Q: What does PBEsol give for neutral antisite aluminum on the arsenic sublattice (AlAs) (site 4 of 7) in monoclinic Al8As7Sb (space group Cm) (32-atom cell)?
A: The mean outward relaxation of the nearest neighbours around the defect is 0.097 Å and the largest displacement magnitude among host-lattice atoms is 0.130 Å.

Q: What does r2SCAN give for neutral antisite palladium on the indium sublattice (PdIn) in tetragonal PdAu2In (space group I-4m2) (32-atom cell)?
A: The mean outward relaxation of the nearest neighbours around the defect is -0.024 Å and the largest displacement magnitude among host-lattice atoms is 0.054 Å.

Task: estimate the r2SCAN result for neutral antisite nickel on the platinum sublattice (NiPt) (next to 1 Ge, 4 Ni, 4 Pt and 4 Si) in tetragonal Pt2Ni2GeSi (space group P4mm) (24-atom cell).
Answer: mean outward relaxation of the nearest neighbours around the defect -0.024 Å and largest displacement magnitude among host-lattice atoms 0.093 Å

Task: estimate the r2SCAN result for neutral antisite palladium on the platinum sublattice (PdPt) in triclinic MgPt2Pd8 (space group P-1) (33-atom cell).
Answer: mean outward relaxation of the nearest neighbours around the defect 0.002 Å and largest displacement magnitude among host-lattice atoms 0.009 Å

Q: What does r2SCAN give for a neutral phosphorus vacancy (VP) (site 2 of 3) in monoclinic Al6N2P3As (space group Cm) (36-atom cell)?
A: The mean outward relaxation of the nearest neighbours around the defect is -0.167 Å and the largest displacement magnitude among host-lattice atoms is 0.355 Å.

Task: estimate the r2SCAN result for a neutral silicon vacancy (VSi) (next to 2 Ge, 1 Si and 1 Sn) in triclinic Sn5Ge2Si5 (space group P1) (24-atom cell).
Answer: mean outward relaxation of the nearest neighbours around the defect -0.453 Å and largest displacement magnitude among host-lattice atoms 1.909 Å

Q: What does r2SCAN give for a neutral indium vacancy (VIn) (next to 2 As and 2 P) in orthorhombic In4P3As (space group Pmm2) (32-atom cell)?
A: The mean outward relaxation of the nearest neighbours around the defect is -0.262 Å and the largest displacement magnitude among host-lattice atoms is 0.372 Å.

Task: estimate the r2SCAN result for neutral antisite arsenic on the selenium sublattice (AsSe) in monoclinic Sn4AsSeS2 (space group P2/m) (32-atom cell).
Answer: mean outward relaxation of the nearest neighbours around the defect -0.086 Å and largest displacement magnitude among host-lattice atoms 0.216 Å

Q: What does r2SCAN give for a neutral V vacancy (next to 2 C and 4 N) in Ti4V3C2N5 (space group P-1) (28-atom cell)?
A: The mean outward relaxation of the nearest neighbours around the defect is 0.063 Å and the largest displacement magnitude among host-lattice atoms is 0.143 Å.

Task: estimate the r²SCAN+rVV10 result for a neutral Se vacancy (site 4 of 7) in Sn2Ge6Se7Te (space group Pm) (32-atom cell).
Answer: mean outward relaxation of the nearest neighbours around the defect -0.400 Å and largest displacement magnitude among host-lattice atoms 0.486 Å

Task: estimate the HSE06 result for a neutral selenium vacancy (VSe) (site 1 of 3) in monoclinic Cd3ZnSe3Te (space group Pm) (32-atom cell).
Answer: mean outward relaxation of the nearest neighbours around the defect -0.279 Å and largest displacement magnitude among host-lattice atoms 0.705 Å

Q: What does r2SCAN give for a neutral carbon vacancy (VC) (site 4 of 5) in monoclinic Zr2Ta4C5Si (space group Pm) (24-atom cell)?
A: The mean outward relaxation of the nearest neighbours around the defect is 0.040 Å and the largest displacement magnitude among host-lattice atoms is 0.116 Å.